Computed values

Formula  Space group  Theory  Result
Ca2Zn2As3  C2/m  DFT-r2SCAN  elastic constant C46 -5.9 GPa
BaLaON  Pmc2₁  DFT-r2SCAN  elastic constant C11 93.5 GPa; elastic constant C12 69.9 GPa; elastic constant C13 53.1 GPa; elastic constant C22 84.4 GPa; elastic constant C23 53.9 GPa; elastic constant C33 50.3 GPa
PtCuAuZn  Pmmm  DFT-r2SCAN  elastic constant C44 94.2 GPa; elastic constant C55 78.0 GPa; elastic constant C66 75.6 GPa
La₂CuSbS₅  Ima2  DFT-r2SCAN  elastic constant C44 34.9 GPa; elastic constant C55 42.1 GPa; elastic constant C66 46.2 GPa
ZnAl₂Te₂Se₂  C2  r²SCAN+rVV10  elastic constant C44 34.7 GPa; elastic constant C55 16.2 GPa; elastic constant C66 33.2 GPa; elastic constant C15 -2.0 GPa; elastic constant C25 -0.4 GPa; elastic constant C35 -0.3 GPa
TiMo₂Ga  Ama2  DFT-r2SCAN  elastic constant C44 103 GPa; elastic constant C55 66.7 GPa; elastic constant C66 71.2 GPa
CaCo₃(P₂O₇)₂  P2₁/c  r²SCAN+U  elastic constant C44 58.4 GPa; elastic constant C55 51.8 GPa; elastic constant C66 55.3 GPa; elastic constant C15 -6.4 GPa; elastic constant C25 1.1 GPa; elastic constant C35 11.3 GPa
Ta6C5  P3112  DFT-r2SCAN  elastic constant C11 512 GPa; elastic constant C12 151 GPa; elastic constant C13 178 GPa; elastic constant C33 508 GPa; elastic constant C44 209 GPa; elastic constant C15 31.2 GPa
LiYCr₂O₈  I4̄m2  DFT-r2SCAN  elastic constant C11 147 GPa; elastic constant C12 33.9 GPa; elastic constant C13 54.9 GPa; elastic constant C33 208 GPa; elastic constant C44 28.9 GPa; elastic constant C66 12.4 GPa
AlTa₂Te₄  P2₁/c  r²SCAN+rVV10  elastic constant C11 147 GPa; elastic constant C12 39.2 GPa; elastic constant C13 7.7 GPa; elastic constant C22 165 GPa; elastic constant C23 7.6 GPa; elastic constant C33 37.7 GPa
Y₆Bi₃Sb₂Te  C2/m  r²SCAN+rVV10  elastic constant C44 66.6 GPa; elastic constant C55 33.3 GPa; elastic constant C66 29.6 GPa; elastic constant C15 16.7 GPa; elastic constant C25 -9.2 GPa; elastic constant C35 -7.5 GPa
C₁₁H₁₄O₄  P2₁  r²SCAN+rVV10  elastic constant C46 -0.9 GPa